DFT results

We ran r2SCAN on As4 Ca1 Pd6 [P-6m2] and found that its reflectance (450 nm) is 38 %, its reflectance (550 nm) is 46 %, its reflectance (633 nm) is 55 % and its reflectance (650 nm) is 56 %.
When ScFe4In [F-43m] is calculated with r2SCAN, the reflectance (450 nm) is 47 %, the reflectance (550 nm) is 52 %, the reflectance (633 nm) is 58 % and the reflectance (650 nm) is 58 %.
We ran r2SCAN on Ag2 Al7 La2 Y1 [R-3m] and found that its reflectance (450 nm) is 62 %, its reflectance (550 nm) is 62 %, its reflectance (633 nm) is 62 % and its reflectance (650 nm) is 61 %.
We ran r2SCAN on MnFe2Ru [I4/mmm] and found that its reflectance (450 nm) is 65 %, its reflectance (550 nm) is 62 %, its reflectance (633 nm) is 58 % and its reflectance (650 nm) is 58 %.
When CaRh6P4 [P-6m2] is calculated with r2SCAN, the reflectance (450 nm) is 52 %, the reflectance (550 nm) is 49 %, the reflectance (633 nm) is 50 % and the reflectance (650 nm) is 51 %.
When La2 Pt9 Y1 [R-3m] is calculated with r2SCAN, the reflectance (450 nm) is 54 %, the reflectance (550 nm) is 57 %, the reflectance (633 nm) is 61 % and the reflectance (650 nm) is 61 %.
We ran r2SCAN on Ca3 Ir2 Zn9 [Immm] and found that its reflectance (450 nm) is 54 %, its reflectance (550 nm) is 61 %, its reflectance (633 nm) is 66 % and its reflectance (650 nm) is 66 %.
When beta-LiSn is calculated with r2SCAN, the reflectance (450 nm) is 66 %, the reflectance (550 nm) is 61 %, the reflectance (633 nm) is 58 % and the reflectance (650 nm) is 58 %.